Relaxed structures from a DFT study of the reaction O-H* + SiMe2(OMe)2 → O-SiMe2(OMe)* + MeOH (first ligand exchange) on hydroxylated α-Al2O3(0001), with 15.3 bridging OH per nm²

They can include metastable forms, forms that only their symmetry keeps from distorting, and reference structures, such as a clean host or a free molecule. Many lattices were held, and may come from another functional. Learned potentials proposed many of the starting structures, and made any amorphous part.

A free molecule (4 C, 12 H, 2 O and 1 Si atoms), relaxed in r2SCAN+rVV10:
19
pbc="F F F"
Si 0.039 0.135 -0.461
C 1.196 -0.668 -1.664
H 0.645 -1.101 -2.503
H 1.912 0.053 -2.068
H 1.759 -1.477 -1.191
C -0.972 1.504 -1.193
H -0.329 2.295 -1.588
H -1.623 1.958 -0.441
H -1.6 1.139 -2.01
C -1.923 -0.87 1.06
O -0.905 -1.093 0.097
H -2.29 -1.84 1.401
H -2.763 -0.313 0.628
H -1.545 -0.313 1.926
C 1.711 0.083 1.631
O 0.846 0.833 0.794
H 2.012 0.716 2.468
H 2.613 -0.231 1.091
H 1.214 -0.811 2.026

A slab (49 Al, 4 C, 33 H, 86 O and 1 Si atoms), relaxed in r2SCAN+rVV10 with the first 35 atoms held:
173
Lattice="12.5758 0 0 -6.2879 10.891 0 0 0 25" pbc="T T F"
Al 0.001 0 6
Al 8.085 1.556 6
Al 3.594 3.112 6
Al -0.897 4.668 6
Al 7.187 6.224 6
Al 2.696 7.78 6
Al -1.796 9.335 6
O 11.002 0.59 6.137
O 1.299 1.069 6.137
O 3.871 1.453 6.137
O 6.511 2.146 6.137
O 9.383 2.625 6.137
O -0.621 3.009 6.137
O 2.019 3.702 6.137
O 4.892 4.181 6.137
O 7.464 4.565 6.137
O -2.472 5.258 6.137
O 0.401 5.737 6.137
O 2.972 6.121 6.137
O 5.612 6.814 6.137
O -4.091 7.293 6.137
O -1.519 7.677 6.137
O 1.121 8.369 6.137
O 3.994 8.848 6.137
O 6.565 9.233 6.137
O -3.37 9.925 6.137
O -0.498 10.404 6.137
O 2.074 10.788 6.137
Al 5.39 1.038 7.002
Al 0.899 2.594 7.002
Al 8.984 4.149 7.002
Al 4.492 5.705 7.002
Al 0.001 7.261 7.002
Al -4.49 8.817 7.002
Al 3.594 10.373 7.002
Al 2.695 0.518 7.281
Al 10.78 2.073 7.279
Al 6.291 3.631 7.279
Al 1.798 5.187 7.277
Al -2.696 6.743 7.276
Al 5.391 8.299 7.281
Al 0.9 9.855 7.277
O 4.277 0.071 8.279
O 6.788 0.558 8.275
O 9.601 0.929 8.276
O -0.212 1.622 8.277
O 2.297 2.123 8.287
O 5.11 2.492 8.285
O 7.87 3.175 8.277
O 10.377 3.668 8.27
O 0.62 4.045 8.284
O 3.383 4.732 8.279
O 5.887 5.22 8.281
O 8.698 5.598 8.275
O -1.121 6.292 8.268
O 1.397 6.781 8.276
O 4.205 7.152 8.278
O 6.974 7.848 8.273
O -3.092 8.34 8.274
O -0.285 8.713 8.275
O 2.48 9.4 8.278
O 4.993 9.892 8.279
O -4.772 10.268 8.276
Al 8.09 1.55 9.149
Al 3.602 3.115 9.148
Al -0.913 4.664 9.141
Al 7.188 6.225 9.146
Al -1.801 9.34 9.15
Al 0.005 0 9.154
Al 2.695 7.78 9.153
Al 5.395 1.034 9.611
Al 0.902 2.593 9.613
Al 8.974 4.145 9.608
Al 4.502 5.708 9.612
Al -0.014 7.281 9.589
Al -4.492 8.817 9.608
Al 3.598 10.363 9.611
O -0.627 3.229 10.446
O 0.167 5.641 10.421
O 5.813 6.715 10.436
O 8.367 0.113 10.459
O 11.191 0.473 10.462
O 1.116 0.961 10.46
O 3.865 1.671 10.459
O 6.707 2.029 10.458
O 9.202 2.513 10.458
O 2.238 3.633 10.482
O 4.691 4.081 10.511
O 7.459 4.783 10.458
O -2.294 5.134 10.464
O 2.967 6.309 10.464
O 8.306 7.183 10.454
O -1.523 7.9 10.455
O 1.314 8.244 10.458
O 3.809 8.726 10.463
O 6.571 9.457 10.464
O -3.183 9.811 10.462
O -0.677 10.292 10.46
Al 1.702 5.222 11.266
Al 2.698 0.501 11.414
Al 10.782 2.065 11.375
Al 6.32 3.619 11.41
Al -2.694 6.734 11.379
Al 5.404 8.295 11.403
Al 0.911 9.838 11.382
Al 12.562 0.012 11.725
Al 8.074 1.563 11.716
Al 3.614 3.075 11.713
Al -0.926 4.676 11.727
Al 7.177 6.241 11.705
Al 2.71 7.788 11.737
Al -1.81 9.346 11.714
O 2.45 2.006 12.53
H 0.352 2.162 12.533
O 5.158 2.614 12.538
O 0.663 4.265 12.487
O 6.024 5.119 12.524
O 8.713 5.753 12.548
O 1.6 6.61 12.527
O 4.245 7.374 12.543
O 6.95 0.427 12.606
O 9.617 1.097 12.564
O -0.403 1.554 12.611
O 7.675 3.078 12.625
O -2.023 3.543 12.62
O -1.32 6.21 12.61
H -0.586 6.848 12.614
O 6.781 7.753 12.625
O -2.943 8.215 12.596
O -0.27 8.856 12.565
O 2.266 9.304 12.625
O 5.14 9.791 12.59
O -4.763 10.437 12.575
O -2.215 10.852 12.622
H 4.805 0.598 12.664
H 8.407 3.716 12.674
H 4.175 5.128 12.731
H 7.539 8.363 12.657
H 3.035 9.9 12.667
O 3.406 4.566 13.011
H 7.354 0.146 13.432
H -1.61 3.245 13.436
H 0.991 4.033 13.381
H 4.479 6.98 13.399
H -2.561 7.931 13.431
H 5.431 9.456 13.442
H 9.762 1.383 13.466
H 2.302 2.177 13.475
H 5.381 2.736 13.462
H 5.949 5.136 13.49
H 8.867 5.981 13.466
H 1.59 6.421 13.464
H -0.123 9.164 13.461
H -4.557 10.695 13.474
O 1.935 3.457 14.625
O 4.711 5.755 14.691
Si 3.327 4.604 14.783
H 2.514 6.934 15.32
H 0.455 2.297 15.424
H 4.1 2.294 15.405
H 1.155 5.784 15.404
H 5.434 3.456 15.594
C 2.224 5.917 15.604
H 6.17 6.888 15.558
C 4.356 3.311 15.717
C 1.245 2.979 15.759
C 5.273 6.331 15.848
H 0.778 3.791 16.33
H 4.579 7.03 16.335
H 1.91 2.426 16.435
H 5.562 5.57 16.586
H 2.333 5.867 16.694
H 4.164 3.359 16.795

A slab (49 Al, 4 C, 33 H, 86 O and 1 Si atoms), relaxed in r2SCAN+rVV10 with the first 35 atoms held:
173
Lattice="12.5758 0 0 -6.2879 10.891 0 0 0 25" pbc="T T F"
Al 0.001 0 6
Al 8.085 1.556 6
Al 3.594 3.112 6
Al -0.897 4.668 6
Al 7.187 6.224 6
Al 2.696 7.78 6
Al -1.796 9.335 6
O 11.002 0.59 6.137
O 1.299 1.069 6.137
O 3.871 1.453 6.137
O 6.511 2.146 6.137
O 9.383 2.625 6.137
O -0.621 3.009 6.137
O 2.019 3.702 6.137
O 4.892 4.181 6.137
O 7.464 4.565 6.137
O -2.472 5.258 6.137
O 0.401 5.737 6.137
O 2.972 6.121 6.137
O 5.612 6.814 6.137
O -4.091 7.293 6.137
O -1.519 7.677 6.137
O 1.121 8.369 6.137
O 3.994 8.848 6.137
O 6.565 9.233 6.137
O -3.37 9.925 6.137
O -0.498 10.404 6.137
O 2.074 10.788 6.137
Al 5.39 1.038 7.002
Al 0.899 2.594 7.002
Al 8.984 4.149 7.002
Al 4.492 5.705 7.002
Al 0.001 7.261 7.002
Al -4.49 8.817 7.002
Al 3.594 10.373 7.002
Al 2.696 0.519 7.281
Al 10.78 2.074 7.278
Al 6.289 3.63 7.278
Al 1.798 5.187 7.281
Al -2.693 6.742 7.276
Al 5.389 8.3 7.279
Al 0.899 9.854 7.277
O 4.277 0.068 8.28
O 6.788 0.559 8.275
O 9.599 0.931 8.276
O -0.213 1.622 8.276
O 2.297 2.12 8.287
O 5.109 2.492 8.282
O 7.87 3.177 8.276
O 10.38 3.671 8.271
O 0.622 4.042 8.282
O 3.378 4.73 8.287
O 5.885 5.223 8.277
O 8.698 5.599 8.271
O -1.115 6.29 8.274
O 1.4 6.781 8.276
O 4.204 7.15 8.283
O 6.97 7.847 8.274
O -3.092 8.34 8.274
O -0.282 8.711 8.276
O 2.478 9.403 8.273
O 4.993 9.894 8.274
O -4.772 10.268 8.277
Al 8.088 1.554 9.149
Al -0.899 4.666 9.145
Al 7.186 6.222 9.133
Al -1.792 9.335 9.149
Al 0.001 0.001 9.151
Al 3.6 3.109 9.161
Al 2.69 7.782 9.154
Al 5.394 1.038 9.609
Al 0.898 2.598 9.615
Al 8.981 4.147 9.602
Al 4.482 5.705 9.612
Al -0.001 7.261 9.605
Al -4.489 8.819 9.6
Al 3.591 10.372 9.604
O -0.633 3.227 10.444
O 7.458 4.786 10.446
O 0.199 5.626 10.444
O 8.307 7.186 10.445
O 3.802 8.737 10.443
O 8.363 0.12 10.458
O 11.19 0.475 10.459
O 1.113 0.965 10.463
O 3.872 1.68 10.46
O 6.701 2.036 10.46
O 9.195 2.518 10.458
O 2.218 3.6 10.505
O 4.695 4.087 10.497
O -2.294 5.145 10.457
O 2.959 6.311 10.482
O 5.806 6.703 10.456
O -1.517 7.901 10.461
O 1.313 8.25 10.458
O 6.569 9.456 10.456
O -3.181 9.811 10.461
O -0.678 10.297 10.465
Al 2.699 0.513 11.373
Al 10.779 2.068 11.379
Al 6.297 3.637 11.386
Al 1.753 5.18 11.391
Al -2.691 6.738 11.39
Al 5.387 8.306 11.372
Al 0.916 9.839 11.38
Al 12.554 0.018 11.725
Al 8.063 1.576 11.716
Al 3.587 3.13 11.743
Al -0.938 4.682 11.707
Al 7.196 6.24 11.677
Al 2.706 7.775 11.73
Al -1.809 9.349 11.717
O 5.145 2.643 12.537
O 0.595 4.204 12.526
O 8.714 5.769 12.547
O 6.954 0.432 12.613
H 4.836 0.591 12.626
O 9.603 1.101 12.562
O -0.426 1.542 12.621
O 2.458 1.976 12.607
H 0.318 2.171 12.635
O 7.659 3.103 12.62
O 10.519 3.55 12.597
O 6.055 5.15 12.607
O -1.317 6.211 12.614
H 4.506 6.441 12.617
O 1.549 6.65 12.559
H -0.572 6.836 12.606
O 4.264 7.378 12.559
O 6.819 7.785 12.598
O -2.944 8.225 12.596
H 7.567 8.413 12.561
O -0.269 8.876 12.571
O 2.285 9.301 12.616
O 5.122 9.777 12.568
H 3.05 9.903 12.643
O -4.764 10.428 12.557
O -2.211 10.873 12.623
H 8.415 3.717 12.654
O 3.191 4.581 12.817
H 7.388 0.135 13.419
H 2.856 1.637 13.413
H 5.401 2.764 13.45
H -1.656 3.277 13.427
H 6.454 4.907 13.45
H -2.598 7.919 13.439
H 5.353 9.426 13.431
H 9.775 1.371 13.464
H 0.756 4.387 13.464
H 8.783 6.005 13.479
H 1.54 6.486 13.503
H -0.125 9.183 13.467
H -4.612 10.678 13.468
H 7.13 7.179 14.155
Si 3.247 4.708 14.435
O 1.629 4.778 14.886
H 5.074 6.317 14.944
O 7.506 6.711 14.943
H 3.523 7.15 14.908
H 3.815 2.268 15.002
C 4.016 6.219 15.197
C 4.042 3.278 15.351
H 5.132 3.393 15.381
H -4.468 8.526 15.785
C 7.528 7.623 16.024
H 0.064 5.009 16.175
C 1.156 5.002 16.203
H 3.95 6.104 16.287
H 6.515 7.927 16.321
H 3.717 3.336 16.397
H 1.503 5.966 16.592
H 1.484 4.207 16.882
H 8.001 7.128 16.874

A slab (49 Al, 4 C, 33 H, 86 O and 1 Si atoms), relaxed in r2SCAN+rVV10 with the first 35 atoms held:
173
Lattice="12.5758 0 0 -6.2879 10.891 0 0 0 25" pbc="T T F"
Al 0.001 0 6
Al 8.085 1.556 6
Al 3.594 3.112 6
Al -0.897 4.668 6
Al 7.187 6.224 6
Al 2.696 7.78 6
Al -1.796 9.335 6
O 11.002 0.59 6.137
O 1.299 1.069 6.137
O 3.871 1.453 6.137
O 6.511 2.146 6.137
O 9.383 2.625 6.137
O -0.621 3.009 6.137
O 2.019 3.702 6.137
O 4.892 4.181 6.137
O 7.464 4.565 6.137
O -2.472 5.258 6.137
O 0.401 5.737 6.137
O 2.972 6.121 6.137
O 5.612 6.814 6.137
O -4.091 7.293 6.137
O -1.519 7.677 6.137
O 1.121 8.369 6.137
O 3.994 8.848 6.137
O 6.565 9.233 6.137
O -3.37 9.925 6.137
O -0.498 10.404 6.137
O 2.074 10.789 6.137
Al 5.391 1.038 7.002
Al 0.899 2.594 7.002
Al 8.984 4.149 7.002
Al 4.492 5.705 7.002
Al 0.001 7.261 7.002
Al -4.491 8.817 7.002
Al 3.594 10.373 7.002
Al 2.695 0.519 7.278
Al 10.78 2.075 7.279
Al 6.289 3.631 7.278
Al 1.797 5.187 7.278
Al -2.694 6.743 7.278
Al 5.39 8.298 7.279
Al 0.899 9.854 7.278
O 4.276 0.067 8.279
O 6.788 0.56 8.277
O 9.599 0.932 8.277
O -0.215 1.622 8.28
O 2.296 2.114 8.276
O 5.108 2.487 8.277
O 7.869 3.178 8.279
O 10.381 3.671 8.277
O 0.616 4.042 8.276
O 3.378 4.732 8.275
O 5.89 5.226 8.275
O 8.7 5.6 8.277
O -1.115 6.29 8.278
O 1.396 6.784 8.273
O 4.21 7.155 8.275
O 6.971 7.847 8.279
O -3.093 8.339 8.277
O -0.284 8.712 8.276
O 2.479 9.402 8.278
O 4.991 9.894 8.277
O -4.774 10.267 8.279
Al 8.088 1.554 9.148
Al 3.594 3.111 9.145
Al -0.895 4.667 9.15
Al 7.186 6.223 9.148
Al -1.795 9.335 9.147
Al 2.696 7.777 9.15
Al -6.288 10.889 9.153
Al 5.389 1.039 9.605
Al 0.896 2.593 9.607
Al 8.982 4.151 9.606
Al 4.488 5.709 9.606
Al 0 7.261 9.604
Al -4.496 8.818 9.608
Al 3.592 10.37 9.608
O 2.961 6.341 10.441
O 8.361 0.123 10.46
O 11.187 0.478 10.465
O 1.111 0.963 10.465
O 3.87 1.678 10.459
O 6.696 2.034 10.465
O 9.197 2.521 10.463
O -0.621 3.232 10.463
O 2.203 3.587 10.463
O 4.708 4.076 10.458
O 7.464 4.789 10.46
O -2.287 5.145 10.465
O 0.209 5.627 10.456
O 5.802 6.699 10.463
O 8.301 7.188 10.462
O -1.518 7.903 10.461
O 1.302 8.26 10.461
O 3.802 8.739 10.461
O 6.562 9.455 10.465
O -3.186 9.813 10.465
O -0.685 10.302 10.462
Al 2.695 0.519 11.381
Al 10.782 2.072 11.382
Al 6.291 3.631 11.378
Al 1.795 5.187 11.38
Al -2.689 6.741 11.378
Al 5.382 8.293 11.397
Al 0.902 9.851 11.379
Al 12.553 0.016 11.723
Al 8.064 1.576 11.715
Al 3.574 3.133 11.708
Al -0.916 4.686 11.718
Al 7.169 6.246 11.712
Al 2.672 7.789 11.72
Al -1.819 9.358 11.712
O 4.215 7.324 12.533
O 6.946 0.442 12.613
H 4.823 0.606 12.639
O 9.604 1.105 12.565
O -0.422 1.54 12.628
O 2.457 2.001 12.611
O 5.116 2.659 12.56
O 7.664 3.1 12.622
O -2.04 3.554 12.61
H 8.423 3.711 12.637
O 0.623 4.217 12.577
O 3.177 4.659 12.602
O 6.052 5.113 12.616
H 3.921 5.289 12.61
O 8.712 5.767 12.561
O -1.315 6.213 12.624
O 1.535 6.661 12.572
H -0.55 6.819 12.627
O 6.772 7.768 12.623
O -2.937 8.221 12.608
H 7.52 8.392 12.635
O -0.283 8.892 12.577
O 2.269 9.317 12.625
O 5.129 9.782 12.596
H 3.04 9.914 12.641
O -4.765 10.436 12.565
O -2.218 10.879 12.624
H 0.33 2.158 12.651
H 7.386 0.145 13.416
H 2.873 1.699 13.424
H -1.622 3.261 13.425
H 6.486 4.795 13.414
H -2.51 7.923 13.416
H 5.448 9.477 13.449
H 9.77 1.382 13.467
H 5.285 2.922 13.466
H 0.786 4.526 13.471
H 8.89 6.031 13.464
H 1.83 6.397 13.454
H 4.353 7.319 13.488
H -0.154 9.247 13.458
H -4.605 10.709 13.469
H 3.41 3.895 14.745
H 6.402 7.132 14.828
H 1.693 8.302 15
H 0.178 7.38 15.124
O 4.439 6.818 15.306
O 1.866 6.259 15.371
C 1.179 7.502 15.544
C 5.814 6.798 15.686
C 3.585 4.097 15.808
H 6.137 5.786 15.968
H 4.605 3.794 16.068
Si 3.304 5.902 16.086
H 2.897 3.49 16.403
H 5.984 7.466 16.538
H 1.096 7.757 16.606
C 3.298 6.379 17.884
H 3.209 7.461 18.016
H 2.475 5.9 18.422
H 4.23 6.066 18.366

A slab (49 Al, 4 C, 33 H, 86 O and 1 Si atoms), relaxed in r2SCAN+rVV10 with the first 35 atoms held:
173
Lattice="12.5758 0 0 -6.2879 10.891 0 0 0 25" pbc="T T F"
Al 0.001 0 6
Al 8.085 1.556 6
Al 3.594 3.112 6
Al -0.897 4.668 6
Al 7.187 6.224 6
Al 2.696 7.78 6
Al -1.796 9.335 6
O 11.002 0.59 6.137
O 1.299 1.069 6.137
O 3.871 1.453 6.137
O 6.511 2.146 6.137
O 9.383 2.625 6.137
O -0.621 3.009 6.137
O 2.019 3.702 6.137
O 4.892 4.181 6.137
O 7.464 4.565 6.137
O -2.472 5.258 6.137
O 0.401 5.737 6.137
O 2.972 6.121 6.137
O 5.612 6.814 6.137
O -4.091 7.293 6.137
O -1.519 7.677 6.137
O 1.121 8.369 6.137
O 3.994 8.848 6.137
O 6.565 9.233 6.137
O -3.37 9.925 6.137
O -0.498 10.404 6.137
O 2.074 10.789 6.137
Al 5.391 1.038 7.002
Al 0.899 2.594 7.002
Al 8.984 4.149 7.002
Al 4.492 5.705 7.002
Al 0.001 7.261 7.002
Al -4.491 8.817 7.002
Al 3.594 10.373 7.002
Al 2.697 0.519 7.28
Al 10.78 2.074 7.278
Al 6.288 3.631 7.279
Al 1.798 5.187 7.278
Al -2.694 6.743 7.277
Al 5.39 8.298 7.279
Al 0.899 9.854 7.279
O 4.275 0.066 8.282
O 6.787 0.558 8.279
O 9.6 0.933 8.278
O -0.214 1.621 8.279
O 2.297 2.115 8.278
O 5.108 2.488 8.278
O 7.87 3.178 8.28
O 10.381 3.67 8.274
O 0.617 4.041 8.275
O 3.377 4.734 8.28
O 5.889 5.226 8.277
O 8.699 5.599 8.277
O -1.116 6.289 8.272
O 1.398 6.782 8.272
O 4.208 7.155 8.278
O 6.97 7.846 8.279
O -3.095 8.339 8.276
O -0.283 8.712 8.275
O 2.482 9.404 8.276
O 4.993 9.895 8.276
O -4.773 10.267 8.279
Al -0.895 4.669 9.139
Al 7.186 6.222 9.147
Al 2.694 7.78 9.148
Al -6.285 10.889 9.149
Al 8.086 1.553 9.153
Al 3.597 3.11 9.151
Al -1.795 9.332 9.154
Al 5.39 1.036 9.611
Al 0.899 2.593 9.606
Al 8.978 4.147 9.603
Al 4.485 5.708 9.608
Al 0.001 7.266 9.604
Al -4.491 8.818 9.606
Al 3.591 10.373 9.607
O 0.208 5.628 10.445
O -1.528 7.893 10.446
O 1.314 8.266 10.448
O 8.364 0.126 10.46
O 11.19 0.475 10.466
O 1.115 0.963 10.464
O 3.87 1.681 10.461
O 6.698 2.037 10.464
O 9.198 2.521 10.464
O -0.623 3.227 10.455
O 2.199 3.591 10.471
O 4.704 4.078 10.464
O 7.464 4.79 10.461
O -2.293 5.138 10.46
O 2.966 6.346 10.461
O 5.797 6.701 10.465
O 8.298 7.188 10.463
O 3.812 8.743 10.46
O 6.566 9.456 10.462
O -3.185 9.807 10.472
O -0.688 10.295 10.467
Al 2.702 0.518 11.379
Al 10.781 2.066 11.379
Al 6.289 3.63 11.383
Al 1.788 5.19 11.39
Al -2.691 6.738 11.368
Al 5.391 8.296 11.383
Al 0.904 9.861 11.392
Al 12.56 0.018 11.717
Al 8.068 1.58 11.724
Al 3.569 3.142 11.72
Al -0.922 4.666 11.694
Al 7.166 6.243 11.712
Al 2.676 7.803 11.711
Al -1.81 9.348 11.728
O 6.933 0.464 12.59
H 4.84 0.581 12.637
O 9.612 1.101 12.566
O -0.415 1.542 12.626
O 2.454 2 12.615
O 5.111 2.665 12.565
O 7.664 3.104 12.627
O -2.035 3.546 12.613
O 0.609 4.236 12.578
O 3.162 4.666 12.623
O 6.048 5.112 12.609
H 3.903 5.298 12.646
O 8.709 5.776 12.575
O -1.307 6.199 12.596
O 1.506 6.7 12.564
H -0.511 6.756 12.556
O 4.213 7.32 12.561
O 6.768 7.764 12.626
O -2.91 8.203 12.631
H 7.515 8.388 12.643
O -0.264 8.954 12.551
O 2.278 9.322 12.622
O 5.149 9.775 12.608
O -4.762 10.431 12.566
O -2.222 10.88 12.623
H 0.341 2.157 12.651
H 8.416 3.722 12.653
H 3.029 9.94 12.653
H 0.031 8.505 13.346
H 7.242 0.116 13.429
H 2.893 1.685 13.411
H -1.585 3.229 13.403
H 6.466 4.816 13.423
H -2.438 7.879 13.406
H 5.557 9.479 13.427
H 9.766 1.385 13.468
H 5.293 2.923 13.469
H 0.692 4.64 13.45
H 8.817 6.139 13.457
H 1.711 6.455 13.474
H 4.359 7.584 13.47
H -4.596 10.713 13.466
H -2.034 5.191 14.713
H 2.444 4.187 14.923
H -1.338 9.565 14.866
O 0.994 5.597 15.152
O -0.38 7.78 15.179
C 1.742 4.506 15.697
C -1.218 8.827 15.665
C -1.814 5.336 15.776
Si -0.258 6.328 15.948
H -2.213 8.453 15.943
H 1.085 3.666 15.953
H -2.667 5.837 16.247
H -1.721 4.353 16.252
H -0.766 9.309 16.539
H 2.29 4.821 16.591
C 0.193 6.58 17.735
H 1.122 7.151 17.834
H 0.325 5.626 18.253
H -0.593 7.127 18.264

A slab (49 Al, 4 C, 33 H, 86 O and 1 Si atoms), relaxed in r2SCAN+rVV10 with the first 35 atoms held:
173
Lattice="12.5758 0 0 -6.2879 10.891 0 0 0 25" pbc="T T F"
Al 0.001 0 6
Al 8.085 1.556 6
Al 3.594 3.112 6
Al -0.897 4.668 6
Al 7.187 6.224 6
Al 2.696 7.78 6
Al -1.796 9.335 6
O 11.002 0.59 6.137
O 1.299 1.069 6.137
O 3.871 1.453 6.137
O 6.511 2.146 6.137
O 9.383 2.625 6.137
O -0.621 3.009 6.137
O 2.019 3.702 6.137
O 4.892 4.181 6.137
O 7.464 4.565 6.137
O -2.472 5.258 6.137
O 0.401 5.737 6.137
O 2.972 6.121 6.137
O 5.612 6.814 6.137
O -4.091 7.293 6.137
O -1.519 7.677 6.137
O 1.121 8.369 6.137
O 3.994 8.848 6.137
O 6.565 9.233 6.137
O -3.37 9.925 6.137
O -0.498 10.404 6.137
O 2.074 10.789 6.137
Al 5.391 1.038 7.002
Al 0.899 2.594 7.002
Al 8.984 4.149 7.002
Al 4.492 5.705 7.002
Al 0.001 7.261 7.002
Al -4.491 8.817 7.002
Al 3.594 10.373 7.002
Al 2.695 0.519 7.278
Al 10.78 2.075 7.279
Al 6.289 3.631 7.277
Al 1.798 5.187 7.278
Al -2.694 6.743 7.278
Al 5.39 8.298 7.278
Al 0.899 9.854 7.277
O 4.276 0.067 8.278
O 6.788 0.56 8.276
O 9.599 0.932 8.277
O -0.215 1.622 8.279
O 2.296 2.114 8.275
O 5.108 2.488 8.276
O 7.87 3.178 8.279
O 10.381 3.671 8.277
O 0.615 4.043 8.276
O 3.378 4.733 8.276
O 5.89 5.227 8.276
O 8.701 5.599 8.278
O -1.115 6.29 8.278
O 1.397 6.783 8.273
O 4.21 7.155 8.276
O 6.971 7.846 8.28
O -3.094 8.339 8.276
O -0.283 8.712 8.275
O 2.48 9.401 8.278
O 4.991 9.894 8.277
O -4.774 10.267 8.277
Al 8.087 1.554 9.148
Al 3.594 3.111 9.147
Al 7.188 6.223 9.15
Al 2.697 7.776 9.148
Al -1.795 9.334 9.147
Al -0.895 4.668 9.15
Al -6.287 10.889 9.151
Al 5.388 1.039 9.605
Al 0.897 2.593 9.607
Al 8.983 4.151 9.606
Al 4.488 5.707 9.606
Al -0.001 7.262 9.605
Al -4.495 8.818 9.607
Al 3.591 10.371 9.607
O 2.967 6.344 10.448
O 8.36 0.122 10.459
O 11.187 0.477 10.465
O 1.111 0.963 10.462
O 3.87 1.678 10.458
O 6.697 2.033 10.464
O 9.197 2.52 10.462
O -0.62 3.233 10.461
O 2.203 3.588 10.462
O 4.708 4.076 10.457
O 7.465 4.789 10.46
O -2.287 5.143 10.468
O 0.211 5.631 10.457
O 5.798 6.699 10.469
O 8.3 7.188 10.462
O -1.521 7.902 10.457
O 1.303 8.259 10.461
O 3.807 8.741 10.462
O 6.563 9.456 10.463
O -3.186 9.814 10.463
O -0.685 10.301 10.459
Al 2.696 0.52 11.381
Al 10.782 2.073 11.378
Al 6.291 3.63 11.375
Al 1.793 5.185 11.389
Al -2.69 6.741 11.378
Al 5.389 8.296 11.395
Al 0.899 9.851 11.381
Al 12.555 0.02 11.72
Al 8.064 1.574 11.716
Al 3.572 3.134 11.711
Al -0.911 4.685 11.719
Al 7.167 6.246 11.716
Al 2.674 7.793 11.71
Al -1.82 9.358 11.71
O 6.941 0.441 12.607
H 4.824 0.604 12.641
O 9.606 1.099 12.561
O -0.42 1.544 12.624
O 2.451 2 12.602
O 5.115 2.658 12.561
O 7.667 3.096 12.624
O -2.033 3.55 12.617
H 8.429 3.704 12.643
O 0.62 4.232 12.585
O 3.176 4.656 12.604
O 6.062 5.102 12.621
H 3.917 5.287 12.62
O 8.709 5.771 12.568
O -1.319 6.214 12.619
O 1.558 6.667 12.595
H -0.553 6.818 12.649
O 4.215 7.321 12.557
O 6.768 7.766 12.627
O -2.938 8.222 12.607
H 7.521 8.384 12.644
O -0.283 8.887 12.567
O 2.273 9.32 12.618
O 5.141 9.779 12.607
H 3.031 9.932 12.64
O -4.766 10.436 12.563
O -2.218 10.878 12.623
H 0.333 2.162 12.65
H 7.346 0.155 13.431
H 2.855 1.707 13.424
H -1.587 3.224 13.406
H 6.532 4.773 13.393
H 1.975 6.375 13.416
H -2.512 7.929 13.418
H 5.526 9.477 13.435
H 9.771 1.364 13.466
H 5.278 2.943 13.461
H 0.759 4.571 13.479
H 8.855 6.081 13.463
H 4.299 7.531 13.49
H -0.157 9.199 13.464
H -4.601 10.704 13.468
H 1.37 8.579 14.741
H -1.318 5.124 14.816
H 4.784 5.467 14.881
H 3.417 4.4 15.237
O 0.641 5.445 15.33
O 3.057 6.45 15.349
C 3.918 5.327 15.532
C -0.711 5.224 15.719
C 1.014 8.295 15.739
H -0.078 8.374 15.766
Si 1.591 6.57 16.081
H -0.781 4.317 16.329
H -1.112 6.063 16.303
H 1.42 9.008 16.463
H 4.25 5.263 16.575
C 1.694 6.162 17.893
H 1.977 5.117 18.05
H 0.732 6.321 18.388
H 2.43 6.793 18.399
